How well do first-principles methods describe Na2Ga2GeSe6 (Fdd2)?

Density. Calculations give 4.14 g/cm³ with r2SCAN+rVV10. Experiment gives 4.133 g/cm³ (orthorhombic, single crystal, calculated from X-ray cell).